Calculated properties

We ran r2SCAN meta-GGA on Co3O2F4 (C2/m) and found that its density is 4.98 g/cm³, its energy above competing phases is 43 meV/atom and its cohesive energy is 4.43 eV/atom.
We ran r2SCAN meta-GGA on NaRh2H7 (Cmmm) and found that its density is 4.81 g/cm³, its energy above competing phases is 26 meV/atom, its cohesive energy is 2.98 eV/atom and its states at Fermi level is 0.13 per eV per atom.
We ran r2SCAN+U on Ba2CrF6 (P-1) and found that its density is 5.26 g/cm³ and its energy above competing phases is 47 meV/atom.
We ran r2SCAN meta-GGA on Na3Mn2SbO6 (C2/m) and found that its density is 4.70 g/cm³, its energy above competing phases is 43 meV/atom and its cohesive energy is 4.32 eV/atom.
We ran DFT (PBE) on RbCuMn3S4 (Ima2) and found that its density is 3.32 g/cm³, its energy above competing phases is -28 meV/atom and its cohesive energy is 3.89 eV/atom.
We ran r2SCAN meta-GGA on TiMoC2 (P63/mmc) (nonmagnetic calculation) and found that its density is 6.91 g/cm³, its cohesive energy is 7.01 eV/atom and its states at Fermi level is 0.081 per eV per atom.
We ran r2SCAN meta-GGA on C15 YPt2 and found that its density is 14.23 g/cm³, its cohesive energy is 6.33 eV/atom and its states at Fermi level is 0.45 per eV per atom.
We ran r2SCAN meta-GGA on AgMnO4 (Imma) and found that its density is 4.71 g/cm³ and its cohesive energy is 3.88 eV/atom. Experimentally, AgMnO4 (monoclinic, P21/c) has a density of 4.49 g/cm³.